- Pm-3m BaNbO3(100) on Pbam PbZrO3(001): r2SCAN+rVV10 (remark: this method failed a lab check: work of separation) work of separation 2.55 J/m²
- P63/mcm Zr5Si3(0001) on R-3m GaGeTe(0001): r2SCAN+rVV10 (remark: this method failed a lab check: work of separation) work of separation 1.62 J/m²
- Sr3SiO(100) (Pnma)/zinc thioaluminate (110) (Fd-3m): r2SCAN+rVV10 work of separation 1.11 J/m², shortest distance across 2.33 Å, interface dipole -2.17 eV
- NbBO4(100) (I41/amd)/copper scandium oxide (10-10) (P63/mmc): r2SCAN+rVV10 work of separation 1.41 J/m², shortest distance across 1.82 Å, interface dipole 1.61 eV
- indium(101)–Mg-terminated cubic perovskite-structured potassium magnesium fluoride (001) interface: r2SCAN+rVV10 (remark: this method failed a lab check: a work of adhesion's change between two substrates) work of separation 0.35 J/m², work of adhesion (at most twice the metal's surface energy) 0.35 J/m², contact angle 109 degrees
- cadmium silicon arsenide (110) (I-42d)/gallium arsenide (110) (F-43m): r2SCAN+rVV10 work of separation 1.51 J/m², shortest distance across 2.40 Å, interface dipole -0.09 eV
- AlInP2(112) (P-4m2) [zincblende (110)]/copper indium diselenide (110) (I-42d), fit 2: r2SCAN+rVV10 work of separation 1.49 J/m², shortest distance across 2.23 Å, interface dipole -0.02 eV
- barium titanate (100) (Amm2)/lead titanate (100) (Pm-3m): r2SCAN+rVV10 work of separation 2.53 J/m², shortest distance across 2.02 Å, interface dipole -3.27 eV
- Ru4Si3(001) (Pnma)/NaHoS2(10-14) (R-3m): r2SCAN+rVV10 (remark: this method failed a lab check: work of separation) work of separation 1.60 J/m²
- Ag(111) on PtCoO2(01−12) (delafossite structure): r2SCAN+rVV10 work of separation 1.67 J/m², work of adhesion (at most twice the metal's surface energy) 1.67 J/m², contact angle 70 degrees, spacing 2.03 Å
- InGaO3(11-20) (P63/mmc)/cadmium sulfide (110) (F-43m): r2SCAN+rVV10 work of separation 1.03 J/m², shortest distance across 2.23 Å, interface dipole -0.77 eV
- silver(100) (Fm-3m)/scandium nitride (100) (Fm-3m): r2SCAN+rVV10 (remark: this method failed a lab check: work of separation) work of separation 1.01 J/m²